First-principles data

trigonal Hg2Sb2Te5 (No. 164), neutral interstitial fluorine, 36-atom cell by PBE+D3(BJ) -> maximum atomic displacement in the host lattice 0.785 Å
trigonal AlGa5N6 (No. 156), neutral interstitial copper, 48-atom cell by DFT-PBEsol -> maximum atomic displacement in the host lattice 0.140 Å